{"compound": "rhombohedral La2FePdO6", "space_group": "R-3", "system": "nickel on the palladium site, 1 out of 4", "method": "r2SCAN", "remark": "not the ground state", "DOS within ~0.4 eV of E_F [states/eV per atom]": 0.152, "spin polarization near the Fermi level [%]": -61.84, "M_tot per cell [μB]": 19.97, "largest local spin magnetic moment μ_spin [μB]": 3.814}